r2SCAN+U run on NiMn2O4 (space group Fdd2) finished: average Bader volume per Ni atom = 10.9 Å3, average Bader volume per Mn atom = 7.9 Å3, average Bader volume per O atom = 12.2 Å3
DFT-r2SCAN run on GdYO3 (space group Pnma) finished: average Bader volume per Gd atom = 15.2 Å3, average Bader volume per Y atom = 12.1 Å3, average Bader volume per O atom = 14.8 Å3
DFT-r2SCAN run on Ca2AgIn7 (space group P-4m2, #115) finished: average Bader volume per Ca atom = 17.3 Å3, average Bader volume per Ag atom = 25.5 Å3, average Bader volume per In atom = 29.6 Å3
r2SCAN+rVV10 run on TlIn2PaSe4 (space group P2/m, #10) finished: average Bader volume per Tl atom = 29.9 Å3, average Bader volume per In atom = 26.0 Å3, average Bader volume per Pa atom = 21.4 Å3, average Bader volume per Se atom = 31.8 Å3
DFT-r2SCAN run on Sr6Au2S (space group Pnnm, #58) finished: average Bader volume per Sr atom = 32.6 Å3, average Bader volume per Au atom = 64.8 Å3, average Bader volume per S atom = 38.9 Å3
DFT-r2SCAN run on Mg2AgGaAl (space group P21/m, #11) finished: average Bader volume per Mg atom = 7.1 Å3, average Bader volume per Ag atom = 29.7 Å3, average Bader volume per Ga atom = 35.0 Å3, average Bader volume per Al atom = 15.6 Å3
DFT-r2SCAN run on ordered BaGa2Sn0.5Ge1.5 (space group P-4m2, #115) finished: average Bader volume per Ba atom = 26.7 Å3, average Bader volume per Ga atom = 20.7 Å3, average Bader volume per Sn atom = 27.9 Å3, average Bader volume per Ge atom = 25.6 Å3
DFT-r2SCAN run on BaIn2Sn6 (space group Immm, #71) finished: average Bader volume per Ba atom = 31.3 Å3, average Bader volume per In atom = 28.1 Å3, average Bader volume per Sn atom = 33.7 Å3
r2SCAN+rVV10 run on potassium hydrogen oxalate (space group P21/c, #14) finished: average Bader volume per K atom = 19.5 Å3, average Bader volume per H atom = 1.3 Å3, average Bader volume per C atom = 4.9 Å3, average Bader volume per O atom = 16.4 Å3
r2SCAN+rVV10 run on LaBiTe (space group Pnma, #62) finished: average Bader volume per La atom = 23.5 Å3, average Bader volume per Bi atom = 33.9 Å3, average Bader volume per Te atom = 40.7 Å3
DFT-r2SCAN run on MgCoSi (space group P4/nmm, #129) finished: average Bader volume per Mg atom = 6.1 Å3, average Bader volume per Co atom = 14.2 Å3, average Bader volume per Si atom = 23.0 Å3
DFT-r2SCAN run on MgPtIn4 (space group Cmcm) finished: average Bader volume per Mg atom = 8.3 Å3, average Bader volume per Pt atom = 28.8 Å3, average Bader volume per In atom = 24.8 Å3
DFT-r2SCAN run on Sr2CuS3 (space group Immm, #71) finished: average Bader volume per Sr atom = 18.7 Å3, average Bader volume per Cu atom = 15.5 Å3, average Bader volume per S atom = 29.6 Å3
DFT-r2SCAN run on SrPtAl4 (space group Cmcm, #63) finished: average Bader volume per Sr atom = 17.9 Å3, average Bader volume per Pt atom = 37.4 Å3, average Bader volume per Al atom = 15.9 Å3
DFT-r2SCAN run on Zr9W4B (space group P63/mmc, #194) finished: average Bader volume per Zr atom = 18.2 Å3, average Bader volume per W atom = 23.9 Å3, average Bader volume per B atom = 19.7 Å3
DFT-r2SCAN run on Hf2TiNiPd3As4 (space group Pm, #6) finished: average Bader volume per Hf atom = 13.5 Å3, average Bader volume per Ti atom = 10.6 Å3, average Bader volume per Ni atom = 12.7 Å3, average Bader volume per Pd atom = 18.1 Å3, average Bader volume per As atom = 20.6 Å3
DFT-r2SCAN run on BaAu3In3 (space group Pmmn, #59) finished: average Bader volume per Ba atom = 26.3 Å3, average Bader volume per Au atom = 26.5 Å3, average Bader volume per In atom = 21.3 Å3
r2SCAN+U+rVV10 run on Rb3TiBr6 (space group P21/c, #14) finished: average Bader volume per Rb atom = 29.0 Å3, average Bader volume per Ti atom = 10.4 Å3, average Bader volume per Br atom = 42.0 Å3
DFT-r2SCAN run on w-BN (space group P63mc) finished: average Bader volume per B atom = 1.5 Å3, average Bader volume per N atom = 10.3 Å3
DFT-r2SCAN run on BaSr4InAl5 (space group P-6m2, #187) finished: average Bader volume per Ba atom = 31.7 Å3, average Bader volume per Sr atom = 23.1 Å3, average Bader volume per In atom = 60.0 Å3, average Bader volume per Al atom = 29.6 Å3
DFT-r2SCAN run on SmRuGe (space group Pnma, #62) finished: average Bader volume per Sm atom = 18.2 Å3, average Bader volume per Ru atom = 20.8 Å3, average Bader volume per Ge atom = 18.8 Å3
r2SCAN+U+rVV10 run on VOI (space group Pmmn, #59) finished: average Bader volume per V atom = 9.4 Å3, average Bader volume per O atom = 12.6 Å3, average Bader volume per I atom = 40.1 Å3
r2SCAN+rVV10 run on RbTlTeCl6 (space group P-31c, #163) finished: average Bader volume per Rb atom = 29.5 Å3, average Bader volume per Tl atom = 33.1 Å3, average Bader volume per Te atom = 17.1 Å3, average Bader volume per Cl atom = 34.0 Å3
DFT-r2SCAN run on Na2LiB5P2O14 (space group P21/m, #11) finished: average Bader volume per Na atom = 8.9 Å3, average Bader volume per Li atom = 3.2 Å3, average Bader volume per B atom = 1.4 Å3, average Bader volume per P atom = 2.8 Å3, average Bader volume per O atom = 16.4 Å3
DFT-r2SCAN run on Ni3Rh4Ir (space group C2/m, #12) finished: average Bader volume per Ni atom = 10.4 Å3, average Bader volume per Rh atom = 14.0 Å3, average Bader volume per Ir atom = 15.4 Å3
DFT-r2SCAN run on Ba3Zn2(BO3)3F (space group Pnma) finished: average Bader volume per Ba atom = 24.1 Å3, average Bader volume per Zn atom = 10.3 Å3, average Bader volume per B atom = 1.6 Å3, average Bader volume per O atom = 15.5 Å3, average Bader volume per F atom = 14.7 Å3
DFT-r2SCAN run on HfCuGa (space group P63/mmc, #194) finished: average Bader volume per Hf atom = 14.7 Å3, average Bader volume per Cu atom = 15.7 Å3, average Bader volume per Ga atom = 17.6 Å3
DFT-r2SCAN run on ZrPd7Ga2 (space group I4/mmm, #139) finished: average Bader volume per Zr atom = 12.5 Å3, average Bader volume per Pd atom = 18.0 Å3, average Bader volume per Ga atom = 11.7 Å3
DFT-r2SCAN run on BaPtV2O8 (space group C2/m, #12) finished: average Bader volume per Ba atom = 25.5 Å3, average Bader volume per Pt atom = 12.0 Å3, average Bader volume per V atom = 7.8 Å3, average Bader volume per O atom = 15.8 Å3
DFT-r2SCAN run on zirconium pyrophosphate (space group P21/c, #14) finished: average Bader volume per Zr atom = 10.0 Å3, average Bader volume per P atom = 2.8 Å3, average Bader volume per O atom = 17.2 Å3
r2SCAN+rVV10 run on SnGe2Te3 (space group Immm) finished: average Bader volume per Sn atom = 24.4 Å3, average Bader volume per Ge atom = 20.8 Å3, average Bader volume per Te atom = 34.1 Å3
DFT-r2SCAN run on VCrB4 (space group I-4m2, #119) finished: average Bader volume per V atom = 8.0 Å3, average Bader volume per Cr atom = 8.1 Å3, average Bader volume per B atom = 7.6 Å3